When cubic In7GeIrO8 (space group F-43m, no. 216) is calculated with r2SCAN+rVV10, the mass per unit volume is 7.64 g/cm^3, the formation energy with respect to competing phases is -11 meV/atom and the cohesion energy is 4.66 eV atom⁻¹. When anti-ReO3 tricopper nitride is calculated with r2SCAN meta-GGA, the mass per unit volume is 6.25 g/cm^3, the formation energy with respect to competing phases is 242 meV/atom and the cohesion energy is 3.88 eV atom⁻¹. Experimentally, it has a density of 5.84 g/cm³ (D0_9). When tetragonal CuMg30MnO32 (space group P4/mmm, no. 123) is calculated with r2SCAN+U, the mass per unit volume is 3.77 g/cm^3 and the formation energy with respect to competing phases is 17 meV/atom. We ran r2SCAN meta-GGA on trigonal strontium magnesium tantalate (space group P-3m1, no. 164) and found that its mass per unit volume is 6.84 g/cm^3, its formation energy with respect to competing phases is 10 meV/atom and its cohesion energy is 6.53 eV atom⁻¹.